LaAg (space group No. 62) / SevenNet-l3i5 (machine-learned potential) / formation energy per atom -0.28 eV per atom
Hf6In2N (space group No. 164) / PET-OMat-S (machine-learned potential) / formation energy per atom -0.52 eV per atom
LaPdAgSn2 (space group No. 129) / rMS-RPBEl (remark: doubtful: it includes the strain energy of another functional's geometry) / formation energy per atom -0.75 eV per atom
Cd3Zn2SeTe4 (space group No. 119) / DFT-HSE06 / formation energy per atom -0.62 eV per atom
YAuO (space group No. 129) / r²SCAN+rVV10 / formation energy per atom -2.46 eV per atom
vacancy-ordered double perovskite Rb2TiCl6 / DFT-r2SCAN / formation energy per atom -2.11 eV per atom [observed: formation enthalpy -1767 kJ/mol, or -2.035 eV/atom]
AlSiS3 (space group No. 162) / r²SCAN+D3(BJ) / formation energy per atom -0.98 eV per atom
Nb2V3Rh (space group No. 194) / DFT-HSE06 / formation energy per atom -0.30 eV per atom